With DD-RSH-CAM, we obtain for Sb_Mg in sellaite (magnesium difluoride) a minimum Sb–F interatomic distance in charge state -1 of 2.22 Å, an off-center displacement of Sb (charge state -1) of 0.02 Å, a minimum Sb–F interatomic distance in charge state -2 of 2.05 Å, an off-center displacement of Sb (charge state -2) of 1.02 Å, a minimum Sb–F interatomic distance in charge state -3 of 2.13 Å and an off-center displacement of Sb (charge state -3) of 1.14 Å.